Simulation summary

| formula | symmetry | functional | cell volume per atom [A^3/atom] |
|---|---|---|---|
| ordered BeCdSe0.5Te1.5 | Fmm2 | GGA-PBEsol | 26 |